DFT results

| compound | space group | method | remark | excess enthalpy over a mechanical mixture of P42/mnm AgCl and P42/mnm AgBr [meV/atom] |
|---|---|---|---|---|
| Ag2BrCl | Cmmm | GFN1-xTB (tight binding) | doubtful: it relaxed to a cell whose proportions differ from the given one's by over 8% | -10.55 |